| Compound | Space group | System | Functional | Surface energy [J/m2] |
|---|---|---|---|---|
| In₂Si₂O₇ (110) surface | C2/m | 10.5-Å-thick slab | SevenNet-l3i5+D3(BJ) (machine-learned potential) | 1.03 |